First-principles data

When CdSnSb2 (I-42d) is calculated with LDA, the formation energy is 0.00 eV per atom.
When CaSr$_{5}$Se$_{6}$ (P$\bar{6}$2m, No. 189) is calculated with LDA (remark: doubtful: it includes the strain energy of another functional's geometry), the formation energy is -2.12 eV per atom.
Experimentally, SrH4N2 (I41/amd) has a formation enthalpy of -83.2 kcal/mol (298 K). We ran PBEsol on SrH$_{4}$N$_{2}$ (I4$_{1}$/amd, No. 141) and found that its formation energy is -0.65 eV per atom.
We ran HSE06 on Ag3Al5 (P3m1) and found that its formation energy is -0.01 eV per atom.
We ran rVV10 on NiSeS (R$\bar{3}$m, No. 166) and found that its formation energy is -0.31 eV per atom.
We ran r2SCAN-L on Ni$_{2}$CoAl$_{12}$ (C2/m, No. 12) (remark: doubtful: it includes the strain energy of another functional's geometry) and found that its formation energy is -0.20 eV per atom.
When Ge$_{2}$SbS$_{3}$ (P2$_{1}$/m, No. 11) is calculated with r2SCAN+SOC (remark: doubtful: it includes the strain energy of another functional's geometry), the formation energy is -0.18 eV per atom.
When Sn$_{2}$PbCaO$_{6}$ (Amm2, No. 38) is calculated with MACE-MPA-0 (machine-learned potential), the formation energy is -1.91 eV per atom.
When GaFe$_{2}$Ti$_{3}$ (P4/mmm, No. 123) is calculated with optB88-vdW (remark: doubtful: it includes the strain energy of another functional's geometry), the formation energy is -0.40 eV per atom.
We ran vdW-DF on Pd$_{4}$TiZrHf$_{2}$Ge$_{8}$ (I4mm, No. 107) (remark: doubtful: it includes the strain energy of another functional's geometry) and found that its formation energy is -0.34 eV per atom.
When Al$_{16}$Ni$_{7}$Ti$_{6}$ (Fm$\bar{3}$m, No. 225) is calculated with SevenNet-l3i5 (machine-learned potential), the formation energy is -0.60 eV per atom.
When Ni3PtPd3Al (C2/c) is calculated with r²SCAN, the formation energy is -0.26 eV per atom.
We ran MS0 on CaSrGe (P$\bar{6}$2m, No. 189) (remark: doubtful: it includes the strain energy of another functional's geometry) and found that its formation energy is -0.55 eV per atom.
When Ag5Cu4 (R3) is calculated with PET-MAD-S 1.6 (machine-learned potential), the formation energy is 0.12 eV per atom.
When ZnMgSi$_{2}$P$_{4}$ (I$\bar{4}$, No. 82) is calculated with PET-OMat-S (machine-learned potential), the formation energy is -0.37 eV per atom.
We ran rev-vdW-DF2 on AlGa$_{2}$PtLa (Imm2, No. 44) (remark: doubtful: it includes the strain energy of another functional's geometry) and found that its formation energy is -0.86 eV per atom.